{"compound": "ZrNb3", "space_group": "Fm-3m", "method": "DFT (r2SCAN)", "magnetization M [μB per atom]": 0.00}
{"compound": "PtBe2", "space_group": "Fddd", "method": "DFT (r2SCAN)", "magnetization M [μB per atom]": 0.00}
{"compound": "double perovskite Ba2ZnMoO6", "method": "r2SCAN+U", "magnetization M [μB per atom]": 0.00}
{"compound": "NaBa4Be2Zr2B6O18ICl2", "space_group": "P4_2nm", "method": "DFT-PBEsol", "magnetization M [μB per atom]": 0.00}